Calculated properties

B1 S8 W3 (#26) was studied in r2SCAN+rVV10, where its V/N equals 21.4 Å^3/atom.

Within DFT (r2SCAN), Ga1 Li1 N1 (#164) is found to have a modulus of elasticity in shear of 91 GPa and a Young's modulus of 214 GPa.

sulvanite-type Cu3TaTe4 (temperature: 600, bands: hse06, carriers: holes, doping: 19) was studied in AMSET without the carriers' screening of phonons (r2SCAN's bands fitted to HSE06's, with spin-orbit coupling), where its AMSET hole drift mobility at T = 600 K equals 200 cm2/V·s, its AMSET hole mobility along the second-best axis at 600 K equals 200 cm2/V·s, its relative contribution of polar optical phonons to hole scattering in the pure crystal at 600 K equals 87 %, its polar optical phonon scattering rate of holes in the pure crystal at 600 K equals 13.6 per ps, its hole mobility at p = 10¹⁹ cm⁻³ and 600 K (AMSET) equals 99 cm2/V·s and its σ (p = 10¹⁹ cm⁻³, 600 K, AMSET) equals 158 S/cm.

Mn1 P5 Si1 (#1) was studied in DFT (PBEsol), where its bulk modulus B equals 141 GPa.

C2 Hf1 N4 (#15) was studied in r2SCAN+rVV10, where its V/N equals 15.2 Å^3/atom.

MgBeSn2P4 (I-4) was studied in DFT (r2SCAN), where its heat of formation equals -0.33 eV per atom.

Mn1 O6 Pd1 Pt2 (#10) was studied in r2SCAN+U, where its bulk modulus B equals 207 GPa.

Co1 Ge2 Mn1 (#4) (double counting: fixed, bands: r2scan, kelvin: 600) was studied in r2SCAN+DMFT at 600 K with a fixed double counting, paramagnetic, with an assumed rate for phonons, where its DMFT resistivity at 600 K equals 249 μΩ·cm.